Simulation summary

* Te₄As₃PI₄ (P3m1, No. 156): r2SCAN+D3(BJ) softest optical mode frequency at q = 0 (negative if unstable) 58.33 cm^-1
* Ni₂ZrSi₂ (I4/mmm, No. 139), -2.25% (110) biaxial strain: PET-OMat-S (machine-learned potential) softest optical mode frequency at q = 0 (negative if unstable) 150.6 cm^-1
* Ca3Zn (P-6m2): HSE06 softest optical mode frequency at q = 0 (negative if unstable) 58.38 cm^-1
* PdPt₆Ti (P4/mmm, No. 123), at 15 GPa: HSE06 softest optical mode frequency at q = 0 (negative if unstable) 94.59 cm^-1
* BeHgCdTe3 (Imm2), on the lattice of BeHgZnTe3: HSE06 softest optical mode frequency at q = 0 (negative if unstable) 20.95 cm^-1
* CdHOBr (P6₃mc, No. 186): HSE06 softest optical mode frequency at q = 0 (negative if unstable) 21.30 cm^-1
* GaPV₂O₈ (C2/m, No. 12): r²SCAN softest optical mode frequency at q = 0 (negative if unstable) 123.0 cm^-1
* SnBr₃ (C2/m, No. 12): r2SCAN+D3(BJ) softest optical mode frequency at q = 0 (negative if unstable) 20.31 cm^-1